Task: estimate the r2SCAN+U result for cadmium manganese oxide (CdMnO₂) [I-42d].
Answer: volumetric mass density 5.62 g/cm3 and energy above the convex hull of competing phases 57 meV atom⁻¹